DFT results

With rev-vdW-DF2, we obtain for the surface reaction SiBrCl(ads) → SiBr(ads) + Cl(ads) on C49-TiSi2(021) with Si termination (lattice parameters a < c < b) a TS Cl···Si distance (bond cleavage) of 2.35 Å, a rigid-slab imaginary frequency at the first-order saddle point, given as a positive number of 18 cm-1, a net Bader charge on the adsorbate in the activated complex of -0.48 e and a ZPE correction to the forward barrier of -0.02 eV.